First-principles data

1. Si2(CN2)N2 in Aea2: HSE06 hybrid DFT static relative permittivity 6.3
2. Hf2ZrO in Cc, no. 9: r2SCAN meta-GGA bulk resistivity at room temperature 54.2 uOhm cm
3. Pt3GaB in R32, no. 155: r2SCAN meta-GGA ρ_calc 15.08 g cm⁻³, E_compound − E_competing phases 10 meV per atom, cohesive energy (E_coh) 5.66 eV/atom, DOS at the Fermi level 0.23 per eV per atom
4. ordered Hf0.8Ti0.2C in I4/m, no. 87: r2SCAN meta-GGA modulus of rigidity (G) 190 GPa, elastic modulus (E) 453 GPa